Calculated properties

- monoclinic Hf₂Ti₃C₄ in C2/m, boron replacing carbon (B_C) (next to 1 Hf and 5 Ti), 1 in 12: r2SCAN+D3(BJ) electronic density of states near the Fermi level (within about 0.4 eV) 0.265 states/eV per atom
- cubic Rh₇Pd in Fm3̄m, cadmium replacing palladium (Cd_Pd), 1 in 4: MACE-MPA-0 (machine-learned potential) substitutional energy 0.10 eV
- monoclinic ordered Mg₀.₅Cd₀.₅Se in Cm, (010) surface, 10.6 Å film: PBEsol E_vac − E_CBM 4.07 eV
- orthorhombic Ca₂PF in Pmmn, (010) surface, 4.2 Å film: PBEsol theoretical lowest direct bandgap 0.539 eV
- monoclinic SbTeSe in C2/m, (100) surface, 18.8 Å film: mTASK E_vac − EF 5.26 eV
- cubic RuPtZnAl in F4̄3m: r2SCAN electronic density of states near the Fermi level (within about 0.4 eV) 0.304 states/eV per atom
- wakefieldite (YVO₄), iridium replacing vanadium (Ir_V), 25% Ir: rev-vdW-DF2 theoretical E_LUMO − E_HOMO 0.457 eV
- tetragonal Zr₂Co₂Au in P4/mbm, neutral antisite cobalt on the zirconium sublattice (Co_Zr), 30-atom cell: HSE06 (remark: doubtful: the cells may be in different spin or electronic states, so their differences needn't come from the stated change) electronic density of states near the Fermi level (within about 0.4 eV) 0.408 states/eV per atom, total spin magnetic moment of the cell 13.15 Bohr magnetons
- LiBa2ReN4 in P21/m, W substituting for Re, 1 in 4: CAM-B3LYP theoretical E_LUMO − E_HOMO 4.147 eV, total spin magnetic moment of the cell 1 Bohr magnetons, largest on-site spin moment 0.585 Bohr magnetons
- CrCoPt2 in P4/mmm: LDA (remark: doubtful) magnetization M 0.28 μB per atom
- monoclinic HgZn₃Se₃Te in Pm: TPSS (remark: doubtful: it includes the strain energy of another functional's geometry) formation energy -0.46 eV/atom
- Ga3Al2As2Sb3 in I-4m2, (100) surface, 8.4 Å film: PBEsol+D3(BJ) (remark: doubtful: the cells may differ in a second way, such as a distortion that only some of them made, so their differences needn't come from the stated change) theoretical energy gap 0.69 eV
- Cd2Zn3S5 in Cm, neutral S vacancy (site 2 of 5), 30-atom cell: SOGGA11 theoretical max. energy gap near EF 1.972 eV, theoretical E_LUMO − E_HOMO 1.972 eV
- tetragonal ScZrRuIn in P4mm, (110) surface, 9.1 Å film: PBEsol surface energy σ 1.65 J m-2
- MnFe4CoNi2 in P2/m, neutral Mn-on-Co antisite, 32-atom cell: PBEsol+DMFT maximum dynamically screened moment of a d shell in the paramagnetic state 1.629 Bohr magnetons, instantaneous d-shell moment (maximum over sites) 2.584 Bohr magnetons
- Mn2Fe4CoNiPd4 in Pmm2: HSE06 magnetization M 2.06 μB per atom